{"compound": "methylated amorphous SiO2 (a model of SiOCH), with 2.8 Si-CH3 and 1.4 OH per nm², carrying the product of O-H* + Ru(dmpd)2 → O-Ru(dmpd)* + Hdmpd", "system": "reaction Ru(dmpd)* + H2 → RuH* + Hdmpd, 1.45 nm² cell", "method": "r2SCAN+rVV10", "remark": "one patch of a glass that a learned potential made; the precursor's own reaction is doubtful; the slab may have a lower form", "Bader partial charge on the reacting Ru atom in the transition-state structure [e]": 0.86}
{"compound": "clean c-TaN(100), distorted", "system": "bis(dimethylamino)dimethylsilane adsorbed, 1.54 nm² cell", "method": "RPBE//r2SCAN+rVV10", "remark": "not checked against measurements; a structure isn't fully relaxed; its electronic state is in doubt; the ideal slab's distortion is peculiar to this cell", "non-dissociative adsorption energy (negative if bound) [eV]": 0.36}
{"compound": "wz-CoO(0001) with 5.7 bridging OH nm⁻², as a model of the native oxide on cobalt", "system": "reaction O-H* + Mo(cht)(CO)3 → O-Mo(CO)3(cht·H)* (Mo(cht)(CO)3 = tricarbonyl(cycloheptatriene)molybdenum), 1.40 nm² cell, gas at 10 Pa", "method": "transition-state theory on rev-vdW-DF2//r2SCAN+rVV10", "remark": "this method missed its lab check on sticking probabilities; includes a rearrangement of the surface; the adsorbed molecule has a nearly broken bond; the product can fall back, so it assumes a further step that takes 1 s; this method nearly closes the oxide's gap; with estimated vibrations", "log10 of net reaction events per site per second at 150 °C, disregarding competing reactions": -10.2, "log10 of net reaction events per site per second at 250 °C, disregarding competing reactions": -11.1, "log10 of net reaction events per site per second at 350 °C, disregarding competing reactions": -11.7, "log10 of net reaction events per site per second at 450 °C, disregarding competing reactions": -12.1}
{"compound": "bare (111) face of platinum", "system": "reaction C4H7O* → C3H7* + CO* at a full inhibitor layer of butanal (bound by butanal → C4H7O* + ½ H2; 5.4 per nm²), 1.67 nm² cell", "method": "transition-state theory on rev-vdW-DF2//r2SCAN+rVV10", "remark": "r2SCAN+rVV10 missed its lab check on layers' densities and losses; the reference surface relaxed to a lower form; with estimated vibrations", "log10 of the first-order rate constant of the forward reaction in s⁻¹ at 250 °C": -2.2}
{"compound": "W(110), with half a layer of O in threefold hollows (2×1)", "system": "reaction Hf(NMe2)4 → C8H23HfN4* + H* (by C-H scission, on the surface's metal atoms; Hf(NMe2)4 = tetrakis(dimethylamido)hafnium) at a full inhibitor layer of butanethiol (bound by BuSH → C4H9S* + ½ H2; 5.3 per nm²), less one molecule per cell,, 1.70 nm² cell", "method": "rev-vdW-DF2//r2SCAN+rVV10", "remark": "not checked against measurements; a product has no bond to the surface, and might desorb; the reference layer relaxed to a lower form", "adsorbed-product state energy with respect to the isolated reactants [eV]": 0.56}
{"compound": "bare (110) face of molybdenum", "system": "reaction [C6H12BO2]* + MoCl5 → Cl* + [C6H12BO2]MoCl4* at a full inhibitor layer of pinacolborane (bound by HBpin → BC6H12O2* + ½ H2; 2.6 per nm²), 1.54 nm² cell, gas at 10 Pa", "method": "transition-state theory on r2SCAN+rVV10", "remark": "not checked against measurements; each molecule is taken to wait as the bound ion; from a constrained structure, not a true saddle; the top is only an upper limit; the top may be a constrained point on the way into the layer; with estimated vibrations", "log10 of the rate constant of the reverse reaction in s⁻¹ at 400 °C": 0.2, "lg of the reactive collision probability at the surface at 400 °C": 0.0}
{"compound": "bare (110) face of copper", "system": "reaction Ru(tmm)(CO)3 → Ru(CO)3* + tmm* (Ru(tmm)(CO)3 = tricarbonyl(trimethylenemethane)ruthenium), 1.08 nm² cell, gas at 10 Pa", "method": "transition-state theory on optB88-vdW//r2SCAN+rVV10", "remark": "r2SCAN+rVV10 missed its lab check on sticking probabilities; a higher saddle may lie on the way; crowded by its periodic images", "log10 of the rate constant of the reverse reaction in s⁻¹ at 250 °C": 7.0}
{"compound": "TiN (100), bare", "system": "tricarbonyl(trimethylenemethane)ruthenium adsorbed on a full inhibitor layer of benzoic acid (bound by PhCOOH → C7H5O2* + ½ H2; 5.6 per nm²), 1.78 nm² cell", "method": "optB88-vdW//r2SCAN+rVV10", "remark": "not checked against measurements", "non-dissociative adsorption energy (negative if bound) [eV]": -0.53}